{"formula": "CdHg7S6Se2", "sg": "P3m1", "xc": "LDA", "remark": "doubtful: it includes the strain energy of another functional's geometry", "enthalpy of formation [eV per atom]": -0.30}
{"formula": "V4Re3", "sg": "I4/mmm", "xc": "PET-OMAD-S (machine-learned potential)", "enthalpy of formation [eV per atom]": -0.29}
{"formula": "barium manganese oxide (Ba2Mn2O5)", "sg": "P4/mmm", "xc": "SCAN", "remark": "not the ground state; doubtful: it includes the strain energy of another functional's geometry", "enthalpy of formation [eV per atom]": -2.57}
{"formula": "calcium beryllium selenide (CaBeSe2)", "sg": "I-42d", "xc": "PBEsol", "enthalpy of formation [eV per atom]": -1.25}
{"formula": "HfZr2NbTe8", "sg": "P2/m", "xc": "LDA", "remark": "doubtful: it includes the strain energy of another functional's geometry", "enthalpy of formation [eV per atom]": -0.74}
{"formula": "IrPt6Ag3", "sg": "P3m1", "xc": "AM05", "remark": "doubtful: it includes the strain energy of another functional's geometry", "enthalpy of formation [eV per atom]": 0.06}
{"formula": "Ni-Al compound Ni2Al3", "sg": "I4/mmm", "xc": "SCAN+rVV10", "enthalpy of formation [eV per atom]": -0.62, "observed": "Ni2Al3 (P-3m1): formation enthalpy = -67.5 kcal/mol (298 K)"}
{"formula": "Cd2Hg3S3Se2", "sg": "Imm2", "xc": "SCAN", "remark": "doubtful: it includes the strain energy of another functional's geometry", "enthalpy of formation [eV per atom]": -0.39}
{"formula": "Mg-Y compound Mg5Y", "sg": "P4/mmm", "xc": "r2SCAN", "enthalpy of formation [eV per atom]": -0.05}
{"formula": "Nb-Mn-Au compound Nb5MnAu4", "sg": "P4/mmm", "xc": "LDA", "remark": "doubtful: it includes the strain energy of another functional's geometry", "enthalpy of formation [eV per atom]": -0.09}
{"formula": "palladium cadmium oxide (Pd4CdO8)", "sg": "R-3m", "xc": "LDA", "remark": "doubtful: it includes the strain energy of another functional's geometry", "enthalpy of formation [eV per atom]": -0.73}
{"formula": "V2RhCo", "sg": "P4/mmm", "xc": "HSE06", "enthalpy of formation [eV per atom]": -0.10}